{"formula": "RuNbO4", "sg": "I4_1md", "case": "(110) face, 7.2 Å film", "xc": "GGA-PBEsol", "magnetic moment [μB/atom]": 0.10}
{"formula": "Fe2PtPdSiGe", "sg": "P4mm", "xc": "SCAN+rVV10", "magnetic moment [μB/atom]": 0.71}